Computed values

Q: What does DD-PBE0 on HSE06 geometries give for C on Al's site in α-Al2O3 in R-3c (charge +3, spin 1, about C1 symmetry, nucleus: Al with 6 O at 1.83 to 1.99 Å, 1.85 Å from the atom with the most spin) (remark: the isotropic part lacks core polarization)?
A: The isotropic ²⁷Al HFCC is -14.7 MHz and the ²⁷Al dipolar hyperfine coupling b (A_∥ = a_iso + 2b) is 0.66 MHz.